DFT results

(101)-oriented α-cristobalite SiO₂ with a single-silanol surface concentration of 4.9 × 10¹⁴ cm⁻², C atom (in a molecule with no bond to the surface; bonded to 3 H and C) of intact adsorbed RuCpEt(CO)2, surface coverage 0.61 nm⁻²
functional: HSE06 ΔSCF on r2SCAN+rVV10 geometries
remark: its lab check passed, but had no case like this
C 1s core ionization energy (relative to the vacuum level of the surface with no adsorbate, calibrated using one experimental peak): 290.31 eV